formula  symmetry  functional  net magnetic moment μ [Bohr magnetons per atom]
Fe4Pt5Zn intermetallic  P4/mmm, no. 123  r²SCAN  1.4
LuNi5 intermetallic  P6/mmm, no. 191  r²SCAN  0.3
TiV5Ru6 intermetallic  Immm, no. 71  r²SCAN  0.3
Mg4NiO4(OH)2  P-3m1  r2SCAN+U+rVV10  0.2
europium gadolinium nitride (EuGd4N5)  I4/mmm, no. 139  r²SCAN  3.4
C12H32O22Yb2  P-1, no. 2  r2SCAN+rVV10  0.0
YSc3Hf  P-1  r²SCAN  0.0
sodium cobalt platinum oxide (Na2CoPt2O6)  C2/m, no. 12  r2SCAN+U  0.3
V3MoRh2  Cmmm  r²SCAN  0.5
Sr2Mn2Si2C  C2/m, no. 12  r²SCAN  0.0
GdPdIn intermetallic  P-62m, no. 189  r²SCAN  2.5
cesium cobalt sulfide (CsCoS2)  C2/m, no. 12  r2SCAN+rVV10  0.0